Calculated properties

According to r²SCAN+rVV10, a rearranged surface-fluorinated wz-ZnO(10-10) slab bearing F, with a further 2 F substituted for each of 1.5 O atoms per nm² (1.34 nm² slab cell) (remark: a rebuilt layer, which a real surface needn't reach; from a provisional projection) has a mean ICOHP prior to modification of the retained back-bonds to F and O neighbours, for surface Zn later bound to 1 newly introduced F of -1.70 eV and a mean ICOHP of the unbroken Zn–F and Zn–O backbonds after surface modification (surface Zn bound to 1 of the added F atoms) of -1.65 eV.

At the ωB97M-V/SMD//B3LYP-D4 level, the first intermediate in the aqueous cleavage of the Ge-Si bond of Ge(OH)3-SiH3 (a cluster model of SiGe) by water (3 further explicit waters, in pure water, associative path; at this point: adduct) shows a Ge-Si Wiberg bond order (bond to the leaving group) of 0.90, an intrinsic atomic orbital (IAO) charge on the Ge center of 1.31 e and an IAO atomic charge on the departing Si atom of 0.39 e.

According to transition-state theory on rev-vdW-DF2//r²SCAN+rVV10, the reaction O-H* + HfCp(NMe2)3 → O-Hf(C5H5)(NMe2)2* + HNMe2 (HfCp(NMe2)3 = (cyclopentadienyl)tris(dimethylamido)hafnium) at a full inhibitor layer of isopropanol (bound by iPrOH + OH* → C3H7O* + H2O; 5.0 per nm²), less one molecule per cell, on a-HfO2 with a surface OH coverage of 6.7 per nm² (supercell area 1.19 nm², p_gas = 10 Pa) (remark: not checked against measurements; from a constrained structure, not a true saddle; one patch of a glass that a learned potential made; the final products' energy is unknown; with estimated vibrations) has a lg(r_net / s⁻¹) per site, competing pathways excluded, T = 150 °C of -52.8, a lg(r_net / s⁻¹) per site, competing pathways excluded, T = 250 °C of -44.1 and a lg(r_net / s⁻¹) per site, competing pathways excluded, T = 350 °C of -38.2.

At the harmonic transition-state theory on optB88-vdW//rev-vdW-DF2 level, the reaction SiH4* + Cl* → SiH3* + HCl* on Ni/Si-terminated NiSi(010) (axes b < a < c) (remark: the same calculation in rev-vdW-DF2 missed its lab check on barriers) shows a log10(kf/s⁻¹) at 200 °C, per site at unit coverages of 0.8, a log10(kf/s⁻¹) at 300 °C, per site at unit coverages of 3.0 and a log10(kf/s⁻¹) at 400 °C, per site at unit coverages of 4.6.

According to hybrid DFT (HSE06), a Ge-for-Y substitution (Ge_Y) in bixbyite yttrium sesquioxide (Wyckoff 8a site, 6-fold coordinated by O, mean neighbour distance 2.28 Å) has a nearest-neighbour Ge–O distance, charge state +1 of 1.98 angstrom, a magnitude of the Ge displacement from its lattice site for defect charge +1 of 0.00 angstrom, a nearest-neighbour Ge–O distance, charge state -1 of 1.96 angstrom and a magnitude of the Ge displacement from its lattice site for defect charge -1 of 0.36 angstrom.

According to optB88-vdW//r²SCAN+rVV10, the reaction [C5H7O2]* + Ru(dmbd)(CO)3 → [C5H7O2]Ru(dmbd)(CO)2* + CO (Ru(dmbd)(CO)3 = tricarbonyl(2,3-dimethylbutadiene)ruthenium) at a full inhibitor layer of acetylacetone (enol) (bound by Hacac + NH2* → C5H7O2* + NH3; 3.4 per nm²), less one molecule per cell, on NH2/NH-terminated amorphous Si3N4 (4.3 NH2/nm², 4.3 NH/nm²) (in-plane cell area 1.16 nm²) (remark: not checked against measurements; an unconfirmed saddle; its edge-sharing tetrahedra may be unusually reactive; one patch of a glass that a learned potential made; the slab has a lower form) has a transition-state energy relative to the separated reactants of 0.89 eV and an activation barrier from the adsorbed state of 1.97 eV.

According to r²SCAN+rVV10, the reaction O(surface) + 2 HCl(g) → 2 Cl(surface) + H2O(g) on SiO2(0001) (α-quartz, initially bare, Si-O-Si terminated) after O → 2 Cl substitution at 2.8 sites/nm² (1.44 nm² slab cell) (remark: not checked against measurements; a rebuilt layer, which a real surface needn't reach) has a cumulative average reaction energy up to this coverage, starting from zero of 0.20 eV and an interval-averaged reaction energy (coverage from 1.4/nm² to the current coverage) of 0.16 eV.

According to PBEsol on r²SCAN+rVV10 geometries, a freestanding AlN thin film with (0001) orientation and 2 cation layers derived from the wurtzite structure (P63mc) (2×2 cell, with 1 × (N³⁻ added on the positive face and N³⁻ taken off on the negative face) per 33 Å² cell, faces named by its polarization as cut) (remark: not checked against measurements; unsure, as the film's gap is nearly or fully closed in r2SCAN+rVV10; the film left that phase as it relaxed, and what it became depends on the search; the phase may yet survive in DFT; rough, as the bare film leaves this phase) has a reaction energy per pair of charges placed on the surfaces, relative to the clean slab (negative if favourable) of 6.855 eV.

At the DLPNO-CCSD(T)/CBS//B3LYP-D4 plus ωB97M-V/SMD solvation level, the aqueous cleavage of the Ge-Si bond of Ge(SiH3)(OH)2-SiH3 (a cluster model of SiGe) by F⁻ (no further explicit waters, etchant at 1 mol/L, associative path) (remark: this method missed its lab check; with so few waters the separated reactants lie too high, so the etchant seems too reactive; ωB97M-V's barriers for Ge and SiGe are far above those from measured etch rates) shows a free energy of activation ΔG_act (25 °C, max. rise from reactants or any prior minimum) of 77.4 kJ/mol and a per-bond log10 TST rate (rate in s⁻¹) for 1 M etchant at T = 25 °C of -0.8.

According to DLPNO-CCSD(T)/CBS//B3LYP-D4 plus ωB97M-V/SMD solvation, the reaction H2O + Si(SiH3)3(SiH2OH) → SiH2(OH)2 + SiH(SiH3)3 in aqueous solution (1 M undissociated species in pure water, implicit solvent only) (remark: checked against only a few measurements) has a free energy of reaction ΔGr (T = 25 °C) of -99.4 kJ/mol.

According to rev-vdW-DF2, the elementary step CH2CHCH* + * → C2H2* + CH2* on Si-terminated CoSi2(111) has a C–C separation in the transition state of the bond undergoing scission of 2.20 angstrom, a magnitude of the imaginary frequency at the transition state in the rigid-slab approximation of 238 cm⁻¹, a net QTAIM charge on the adsorbate in the transition state of -1.83 e and a ΔE_ZPE‡ for the forward reaction of -0.10 eV.

At the one-shot HSE06 on r²SCAN+rVV10 orbitals and geometries level, a free-standing (100) film of 6 cation layers cut from α-PbO2-type (Pbcn) GeO2 (indexed on a 4.3 × 5.3 × 4.8 Å cell, bare) (remark: not checked against measurements; the k-mesh can miss a band edge) shows an average ionization potential of the two surfaces of 9.64 eV, an electron affinity averaged over both surfaces of 6.05 eV and a calculated band gap Eg (counting any surface states) of 3.59 eV.

At the DFT (r2SCAN) level, a B-for-C substitution (B_C) in 4H-carborundum (4H host, defect with charge -1 and trigonal C3v symmetry) shows an average distance between the defect B atom and 4 neighboring Si atoms of 1.907 angstrom and a total spin magnetic moment of 0 μ_B.

According to r²SCAN+rVV10, wurtzite-type Ga0.75Sc0.25N with charge-balanced vacancy concentrations of 2.08% on the cation sublattice and 2.08% on the N sublattice (fully relaxed, single Ga35Sc12N47 SQS, single domain) has a clamped-ion piezoelectric stress constant e33 of -0.82 C m⁻², an e33^int of 2.22 C m⁻² and a frozen-ion elastic constant C33 of 369 GPa.

According to ωB97M-V/C-PCM//B3LYP-D4, the oxidation of the Ga–Sb bond in the GaSb cluster model GaCl2(H2O)-SbH2 by H2O2 in aqueous solution (extra explicit H2O: 3, etchant: 1 mol/L, reaction type: multistep oxidation) (remark: this method missed its lab check; B3LYP-D4 and ωB97M-V disagree, so the saddle may be misplaced; probably too high, as this functional overestimates saddles with a long O-O bond; the metal has fewer neighbors than in many solids, so may react far more easily than its film; the metal may hold too few waters; ωB97M-V's barriers on metals are below measured ones) has a free energy of activation ΔG_act (25 °C, max. rise from reactants or any prior minimum) of 107.5 kJ/mol and a per-bond log10 TST rate (rate in s⁻¹) for 1 M etchant at T = 25 °C of -6.0.

According to r²SCAN+rVV10, Hf0.5Zr0.5O2:Ge (6.25 cat%) in the monoclinic P21/c phase (-2% biaxial strain relative to the polar phase's (001) plane, lowest-energy orientation for this phase, one Hf15Zr15Ge2O64 SQS cell) has an ECN of O of 3.3 and an average bond length lav of O of 2.099 angstrom.

According to rev-vdW-DF2, Mo-site Ba in free-standing 2H-MoS2 single layer (remark: such values missed their lab check) has an ε(−1/−2) − Ev of 1.89 eV, an Ec − ε(−1/−2) of -0.16 eV and an absolute (-1/-2) transition level (vacuum level = 0) of -4.27 eV.

At the DFT (r2SCAN) level, the N-for-O substitution in amorphous In-Ga oxide with 3 In to every 1 Ga (at the position of a host O atom formerly bound to In (2.14 Å), In (2.19 Å) and In (2.28 Å)) (remark: a learned potential made the glass; not checked against measurements, and a related check on crystals missed; one site in one model) shows an ε(+1/−1) − Ev of 1.16 eV.

According to rev-vdW-DF2, the band of the rock of SiH2 bonded to C and Ge (mixed with the rock of CH3 bonded to Si; one mode per cell) at the reacting site after the step SiH3CH3(g) → SiH2CH3* + H* (at neighbouring atoms of two dimers in one row (bare Ge and bare Ge)) on pristine Si(001)(2×1) (2.4 nm² per periodic cell) (remark: not checked against measurements; the product may have lower forms) has an IR intensity per cell with the field normal to the surface of 0.0 km/mol.

At the r²SCAN+rVV10//rev-vdW-DF2 level, H loss from adsorbed cyclopentadienyl to give cyclo[CCHCHCHCH]* and H* on Rh(111) (remark: the same calculation in rev-vdW-DF2 missed its lab check; the slab's lower magnetic state isn't used) shows an intrinsic activation energy of the surface step, from the adsorbed reactant of 1.16 eV.

At the rev-vdW-DF2 level, an ordered monolayer of the phosphonic acid C6H7O3P (R-PO(OH)2 → RPO3H* + H*, R = phenyl, H* on a surface anion) on pristine (-111) facet of monoclinic-phase ZrO2 (packing density 4.51 molecules/nm², 2 per supercell) (remark: this kind of calculation missed its lab check; such tilts were far too large) shows a mean tilt angle θ of the tails relative to the surface normal of 19.5 deg.

According to transition-state theory on rev-vdW-DF2//r²SCAN+rVV10, the reaction Mo(PhEt)2 → C16H19Mo* + H* (by C-H scission, on the surface's metal atoms; Mo(PhEt)2 = bis(ethylbenzene)molybdenum) at a full inhibitor layer of butanethiol (bound by BuSH → C4H9S* + ½ H2; 5.6 per nm²), less one molecule per cell, on bare TiN(100) (1.78 nm² cell, gas at 10 Pa) (remark: not checked against measurements; a structure isn't fully relaxed; from a constrained structure, not a true saddle; its electronic state is in doubt; the final products' energy is unknown; the reference layer relaxed to a lower form; with estimated vibrations) has a lg(r_net / s⁻¹) per site, competing pathways excluded, T = 150 °C of -36.7, a lg(r_net / s⁻¹) per site, competing pathways excluded, T = 250 °C of -30.0 and a lg(r_net / s⁻¹) per site, competing pathways excluded, T = 350 °C of -25.5.

At the ωB97M-V/SMD//B3LYP-D4 with no outer waters level, the aqueous equilibrium [Ni(H2O)6]²⁺ + C4H4NO2⁻ ⇌ [Ni(C4H4NO2)(H2O)5]⁺ + H2O (ligand, in any protonation state: succinimidate) (remark: this method missed its lab check; the method's mean absolute error on like measurements is 8.1 log units) shows a log K for binding at 25 °C of 10.8 and a ΔrG° at 25 °C of -61.8 kJ/mol.

At the PBE0-D3(BJ) level, the gas-phase reaction In(NMe2)3 → InH(NMe2)2 + MeN=CH2 shows a transition-state imaginary wavenumber (magnitude) of 822 cm⁻¹, a dTS(C-H), breaking bond of 1.633 angstrom, a dTS(In-N), breaking bond of 2.270 angstrom and an In-H distance of the forming bond at the TS of 1.931 angstrom.